Computed values

Formula	Space group	Case	Method	Remark	Result
β-SeO$_{2}$	Pmc2$_{1}$, No. 26	As$_{Se}$ center (site 1 of 2), 1 in 8	rVV10	doubtful: the moment doesn't fit the electron count, so bands are partly filled on this k-mesh	net spin moment of the cell 0.875 μB; largest spin moment on one atom 0.162 μB
monoclinic In$_{8}$TeS$_{2}$Se$_{5}$	Pm, No. 6	freestanding sheet, 2 layers	HSE06+D3	-	calculated band gap 1.83 eV
monoclinic CsRbH$_{2}$BrCl$_{3}$	C2, No. 5	-	PET-OMat-S (machine-learned potential)	-	transverse speed of sound in a polycrystal 1.335 km/s; elastic Debye temperature 140.7 K
Hf2TiV2S10	P-3m1	neutral S vacancy (site 2 of 5), 45-atom cell, from the pure elements	rVV10	-	formation energy 2.03 eV